First-principles data

Crystal & Symmetry & Functional & Formation energy [eV per atom] \\
\hline
NdCuAl & P-62m & PET-OMat-S (machine-learned potential) & -0.38 \\
Mo3Al & Fm-3m & PET-OMat-S (machine-learned potential) & 0.01 \\